Calculated properties

1. Mg5Zn3O8 [P2/m], neutral Vac_O (site 2 of 4), 32-atom cell: hybrid DFT (HSE06) calculated maximum gap around the Fermi energy 2.953 eV, calculated occupied-unoccupied gap 2.953 eV
2. Hf2Zr4FeSn2 [Amm2]: PET-OMat-S (machine-learned potential) B0 107 GPa
3. GeSi6C [R3m], (11-20) facet, 3.7 Å film: r2SCAN+SOC CBM depth below vacuum 4.48 eV
4. Li2Ba2ZrS5 [C2/m], (010) facet, 4.0 Å film: PET-OMat-S (machine-learned potential) surface formation energy 0.40 J/m²
5. Sn5GeSe6 [C2/m]: hybrid DFT (HSE06) calculated occupied-unoccupied gap 0.000 eV
6. ZrMn3In6 [Pm]: PET-OMat-S (machine-learned potential) transverse sound velocity vt of the polycrystalline aggregate 1.862 km/s, θD from the mean sound velocity 226.6 K
7. Pb2CdS3 [Cmcm], (001) surface, 11.7 Å film: MS1 CBM depth below vacuum 3.19 eV
8. TiRuSi [Pnma], Sb_Si, 25% Sb: r2SCAN+D3(BJ)-ATM density of states within about 0.4 eV of the Fermi energy 0.527 states/eV per atom
9. Ga3SiCN3 [Pm], neutral Vac_C, 32-atom cell: DFT (r2SCAN) M_tot per cell 2 Bohr magnetons, largest local magnetic moment (spin contribution) 0.103 Bohr magnetons
10. NbS2 [P42/mnm]: HISS volume 20.0 Å³ per atom
11. FrCdI3 [C2/m], (001) facet, 6.1 Å film: r2SCAN+D3(BJ)-ATM IP 6.16 eV
12. WVS3Te [P3m1], As_S (site 5 of 6), 1 in 18: HSE06+D3(BJ) largest local magnetic moment (spin contribution) 1.201 Bohr magnetons
13. Ba2MgF6 [I4/mmm], (100) facet, 4.0 Å film: DFT-PBEsol CBM depth below vacuum 1.47 eV
14. Ti3CrN4 [Pmmm], neutral Vac_Ti (site 2 of 2), 32-atom cell: DFT-PBEsol density of states within about 0.4 eV of the Fermi energy 0.409 states/eV per atom, spin polarisation in the vicinity of the Fermi level -3.15 %, M_tot per cell 7.439 Bohr magnetons, largest local magnetic moment (spin contribution) 1.920 Bohr magnetons
15. LaNiO6I [P312], (11-20) facet, 10.4 Å film: hybrid DFT (HSE06) net spin moment 0.11 μB per atom
16. BaCaRuAlO6 [F-43m]: DFT (LDA) (remark: not the ground state) density of states within about 0.4 eV of the Fermi energy 0.476 states/eV per atom, spin polarisation in the vicinity of the Fermi level -0.06 %, largest local magnetic moment (spin contribution) 0.682 Bohr magnetons
17. PtCu3 [Pm-3m], As substituting for Pt, 1 in 8: hybrid DFT (HSE06) substitution energy 0.36 eV
18. Ba2AuO2Cl [R-3m], neutral Vac_Au, 42-atom cell, from the pure elements: mBEEF (remark: doubtful: it includes the strain energy of another functional's geometry) formation energy 2.05 eV
19. TaNbW2Se8 [P3m1], Mo_W (site 2 of 2), 1 in 8: optPBE-vdW (remark: doubtful: the cells may differ in a second way, such as a distortion that only some of them made, so their differences needn't come from the stated change) density of states within about 0.4 eV of the Fermi energy 0.382 states/eV per atom
20. InGaSSe [Pmn21], (100) surface, 5.8 Å film: hybrid DFT (HSE06) IP 6.03 eV
21. PtVMoSe6 [Cm]: r2SCAN+rVV10 lattice parameter a 13.06 Å, unit-cell parameter b 3.436 Å, cell length c 8.476 Å, ρ 7.386 g/cc, mean NN distance 2.482 Å, cell angle beta (conventional cell) 105.3 degrees
22. TaCo3 [I4/mmm]: DFT (r2SCAN) net spin moment 0.74 μB per atom
23. Cs2AgAuTe2 [P-6m2]: DFT (r2SCAN) lattice parameter a 4.793 Å, cell length c 11.26 Å
24. Mg9In2Al [P4/mmm], Ca_Mg (site 1 of 4), 1 in 36: hybrid DFT (HSE06) density of states within about 0.4 eV of the Fermi energy 0.362 states/eV per atom